Computed values

With r2SCAN, we obtain for TaTi3Ge4Si4 [C2] a mass density of 6.723 g/cm³, a mean nearest-neighbour distance of 2.547 Å, a unit-cell parameter a of 8.447 Å, a lattice parameter b of 4.910 Å, a c-axis length of 8.663 Å and a β angle of the conventional unit cell of 90.10 °.
Calculations on RbNaCO3 [P3m1] (-1.5% uniaxial strain along [0001]) with PBEsol yield an average Poisson strain of 0.257 %.
Calculations on Ba$_{2}$CaHf$_{3}$O$_{9}$ [No. 38] with HSE06@PBE yield a calculated band gap of 5.44 eV.
With r2SCAN, we obtain for Cu$_{5}$In$_{4}$Sn [No. 8] a cell volume per atom of 18.0 Å^3/atom.
With PBE, we obtain for BaCdMgO$_{6}$Te [No. 216] a cell volume per atom of 13.0 Å^3/atom.
With PBEsol, we obtain for CuIn$_{2}$Sn$_{2}$ [No. 15] (-3% uniaxial strain parallel to [010]) (remark: doubtful) an average Poisson strain of 1.096 %.
With PBE, we obtain for Ga$_{2}$MgN$_{2}$ [No. 166] a calculated band gap of 1.40 eV.
In the lab, MgCO3 (R-3c) shows a = 4.632, c = 14.991 Å. With PBEsol, we obtain for magnesite (magnesium carbonate) [No. 167] (remark: doubtful) a c-axis length of 14.93 Å.